Computed values

Ag₄In₈Sr [#12] by DFT (r2SCAN) -> a 11.68 angstrom, b-axis lattice constant 10.05 angstrom, lattice parameter c 5.940 angstrom